Computed values

We ran HSE06 on an O vacancy with added NH near the interface of SiO2 on Si(001) (model 2) (0.2 angstroms inside the SiO2 (amorphous) from interface 1) (remark: one site in one model; one charge is only metastable; the passivant doesn't stay bonded at the defect; this method missed its lab check) and found that its defect level (0/-1) above E_V of silicon is 3.02 eV, its defect level (0/-2) above E_V of silicon is 2.12 eV and its defect level (-1/-2) above E_V of silicon is 1.21 eV.
We ran r²SCAN on interstitial B near the interface of HfO2/SiO2 on Si(001) (model 2) (0.0 Å into the amorphous SiO2 from interface 3, the second interface of SiO2 with HfO2, bonded to 2 O at charge +3, bonded to 2 Hf + 1 O at charge -1) (remark: one site in one model; one charge is only metastable; includes a wider rearrangement of the stack; the defect moves or rebonds away from this site; not converged with the cell's size; its depth differs with its charge; the same calculation in HSE06 missed its lab check) and found that its defect level (+3/+1) above E_V of silicon is -1.03 eV, its defect level (+2/+1) above E_V of silicon is -1.82 eV and its defect level (+1/0) above E_V of silicon is 2.89 eV.
We ran HISS on interstitial Si near the interface of Si4O5N2 on Si(001) (1.6 Å into the Si from interface 1, bonded to 1 N + 1 O + 1 Si at charge +2, bonded to 2 Si at charge -1) (remark: one site in one model; one charge is only metastable; the defect moves or rebonds away from this site; its depth differs with its charge; the same calculation in HSE06 missed its lab check) and found that its defect level (+2/0) above E_V of silicon is -0.08 eV and its defect level (0/-1) above E_V of silicon is 2.44 eV.
We ran HISS on interstitial H near the interfaces of the Hf0.5Zr0.5O2/SiO2/Si(001) structure (first SiO2/Hf0.5Zr0.5O2 interface (no. 2), 0.6 Å into the amorphous SiO2, 1 O bonding in the +1 charge state, 1 Hf bonding in the -1 charge state) (remark: one site in one model; one charge is only metastable; the H stays a proton, with its electrons on the stack's own atoms; its depth differs with its charge; the same calculation in HSE06 missed its lab check) and found that its defect level (0/-1) above E_V of silicon is -0.21 eV.
We ran TASK on a Si vacancy near the interface of Al2O3 on Si(001) (3.0 Å into the Si from interface 2, the lower (001) face of Si against Al2O3, at a site bonded to 4 Si) (remark: one site in one model; a broken-symmetry spin state; the same calculation in HSE06 missed its lab check) and found that its defect level (0/-1) above E_V of silicon is 0.47 eV.
We ran HSE06 on nitrogen vacancy (V_N) in the vicinity of the Si3N4/Si(111) interface (a-Si3N4 side, 1.2 Å from interface 1, site with 3 Si nearest neighbors) (remark: one site in one model; the defect moves or rebonds away from this site; this method missed its lab check) and found that its defect level (+1/-1) above E_V of silicon is 0.89 eV, its E_C − E_t (+1/-1, Si) is 0.23 eV, its +1/-1 trap level above the valence band edge of amorphous Si3N4 is 2.38 eV and its conduction band minimum of amorphous Si3N4 minus the (+1/-1) charge transition level is 2.07 eV.
We ran TASK on interstitial H near the interfaces of the ZrO2/SiO2/Si(001) structure (1.0 Å from the second SiO2/ZrO2 interface, numbered 3, into amorphous ZrO2, charge +1 bonded to 1 O, charge -1 bonded to 2 Zr) (remark: one site in one model; not converged with the cell's size; its depth differs with its charge; the same calculation in HSE06 missed its lab check) and found that its defect level (+1/-1) above E_V of silicon is 0.09 eV.
When interstitial hydrogen near the Si2N2O/Si(001) heterointerface (0.1 Å deep in the amorphous Si2N2O measured from interface #2, number of bonds: 1 to N for charge +1 e, 1 to Si for charge -1 e) is calculated with HSE06 (remark: one site in one model; one charge is only metastable; its depth differs with its charge; this method missed its lab check), the defect level (+1/0) above E_V of silicon is 1.48 eV, the E_C − E_t (+1/0, Si) is -0.36 eV, the +1/0 trap level above the valence band edge of amorphous Si2N2O is 3.26 eV and the conduction band minimum of amorphous Si2N2O minus the (+1/0) charge transition level is 1.75 eV.
When Hf_Si in the vicinity of the HfO2/Si(001) interface (1.3 Å into the Si from interface 2, the lower (001) face of Si against HfO2, at a site bonded to 4 Si) is calculated with r²SCAN (remark: one site in one model; one charge is only metastable; includes a wider rearrangement of the stack; its depth differs with its charge), the defect level (+1/0) above E_V of silicon is -0.09 eV.